- Sr3TiRuO7 (I4mm, no. 107): r2SCAN+U formation energy -2.9 eV per atom